Calculated properties

r2SCAN+rVV10 predicts that FrCeCuS3 [Cmcm, No. 63] has a minimum Cu–S interatomic distance of 2.29 angstrom, a minimum Ce–S interatomic distance of 2.71 angstrom and a minimum Fr–S interatomic distance of 3.56 angstrom. r²SCAN gives Cu2P3O9 [Cmcm, No. 63] a minimum P–O interatomic distance of 1.49 angstrom and a minimum Cu–O interatomic distance of 1.99 angstrom. r²SCAN predicts that TiAu5Zn4 [Pmmm, No. 47] has a minimum Au–Zn interatomic distance of 2.70 angstrom and a minimum Ti–Au interatomic distance of 2.82 angstrom. r²SCAN predicts that MgIn3Sn3 [R-3] has a distance between nearest indium atoms of 3.22 angstrom, a distance between nearest tin atoms of 3.22 angstrom and a minimum Mg–Sn interatomic distance of 3.26 angstrom. r²SCAN gives Ta3Al3B [Fd-3m, No. 227] a minimum Ta–B interatomic distance of 2.23 angstrom and a distance between nearest aluminum atoms of 2.60 angstrom. r2SCAN+rVV10 gives SrPdBi2 [P4/nmm, No. 129] a minimum Pd–Bi interatomic distance of 2.76 angstrom, a distance between nearest bismuth atoms of 3.31 angstrom and a minimum Sr–Pd interatomic distance of 3.42 angstrom. r²SCAN gives Tl3NpF8 [Pm-3m, No. 221] a minimum Np–F interatomic distance of 2.20 angstrom and a minimum Tl–F interatomic distance of 2.82 angstrom. r²SCAN predicts that Na6HfF12 [P-1, No. 2] has a minimum Hf–F interatomic distance of 1.99 angstrom, a distance between nearest fluorine atoms of 2.00 angstrom and a minimum Na–F interatomic distance of 2.16 angstrom. r²SCAN predicts that ordered W0.25Mo0.75B [Imm2, No. 44] has a distance between nearest boron atoms of 1.87 angstrom, a minimum Mo–B interatomic distance of 2.31 angstrom and a minimum W–B interatomic distance of 2.31 angstrom. r²SCAN gives Mg2In8Bi [P4/mmm, No. 123] a minimum Mg–In interatomic distance of 3.21 angstrom, a distance between nearest indium atoms of 3.22 angstrom and a minimum In–Bi interatomic distance of 3.26 angstrom. r²SCAN gives Y2Ni12P7 [P-3, No. 147] a minimum Ni–P interatomic distance of 2.20 angstrom and a minimum Y–P interatomic distance of 2.86 angstrom. r²SCAN gives Ag2MnSe3 [C2/c] a minimum Mn–Se interatomic distance of 2.50 angstrom and a minimum Ag–Se interatomic distance of 2.68 angstrom.